Formula, Case, Functional, Remark, Result
amorphous SiO₂ surface bearing 4.1 OH groups per nm², "reaction Ru(tmm)(CO)3 → Ru(tmm)(CO)2* + CO (Ru(tmm)(CO)3 = tricarbonyl(trimethylenemethane)ruthenium) at a full inhibitor layer of (dimethylamino)dimethyl(octyl)silane (bound by SiMe2(nOct)(NMe2) + H* → SiC10H23* + C2H7N; 2.8 per nm²), less one molecule per cell,, 1.45 nm² cell, gas at 10 Pa", transition-state theory on ωB97M-V//r²SCAN+rVV10, not checked against measurements; an unconfirmed saddle; one patch of a glass that a learned potential made; the reference layer relaxed to a lower form; the slab has a lower form; with estimated vibrations, "Arrhenius activation energy for reaction from the adsorbed state (250 °C) 1.71 eV; lg(k/s⁻¹) for the reaction starting from the adsorbed state, 250 °C -4.5; log10 kr (reverse reaction, kr in s⁻¹) at 250 °C 8.4; log10 of the reaction probability per impingement at T = 250 °C -15.6"
amorphous HfO₂ surface bearing 6.7 OH groups per nm², "reaction O-H* + Hf(NMe2)4 → O-Hf(NMe2)3* + HNMe2 (Hf(NMe2)4 = tetrakis(dimethylamido)hafnium) at a full inhibitor layer of FC6H4NH2 (bound by FC6H4NH2 + OH* → C6H5NF* + H2O; 3.3 per nm²), less one molecule per cell,, 1.19 nm² cell, gas at 10 Pa", transition-state theory on r²SCAN+rVV10, not checked against measurements; one patch of a glass that a learned potential made; with estimated vibrations, "Arrhenius activation energy for reaction from the adsorbed state (250 °C) 0.60 eV; log10 A (s⁻¹), reaction from the adsorbed state, 250 °C 9.1; lg(k/s⁻¹) for the reaction starting from the adsorbed state, 250 °C 3.3; log10 kr (reverse reaction, kr in s⁻¹) at 250 °C 6.1; log10 of the reaction probability per impingement at T = 250 °C -5.4"
TiN(100) (clean surface), "reaction MoO2Cl2 → MoO2Cl2* (between the inhibitors) at a full inhibitor layer of butylsilane (bound by SiH3(nBu) → SiC4H11* + ½ H2; 5.6 per nm²), 1.78 nm² cell, gas at 10 Pa", transition-state theory on optB88-vdW//r²SCAN+rVV10, "not checked against measurements; from a constrained structure, not a true saddle; the reference layer relaxed to a lower form; the top may be a constrained point on the way into the layer; with estimated vibrations", "Arrhenius activation energy for reaction from the adsorbed state (400 °C) 3.14 eV; lg(k/s⁻¹) for the reaction starting from the adsorbed state, 400 °C -11.3; log10 kr (reverse reaction, kr in s⁻¹) at 400 °C -32.4; log10 of the reaction probability per impingement at T = 400 °C -26.0"
clean W(110) surface, "reaction HfI4 → HfI3* + I* at a full inhibitor layer of pyridine (bound by pyridine → C5H4N* + ½ H2; 4.7 per nm²), less one molecule per cell,, 1.48 nm² cell, gas at 10 Pa", transition-state theory on r²SCAN+rVV10, "not checked against measurements; from a constrained structure, not a true saddle; the inhibitors move aside, over an unknown barrier; the rate leaves out the wait in a deeper state, so may be far too fast; the top may be a constrained point on the way into the layer; with estimated vibrations", "Arrhenius activation energy for reaction from the adsorbed state (250 °C) 0.30 eV; log10 A (s⁻¹), reaction from the adsorbed state, 250 °C 13.1"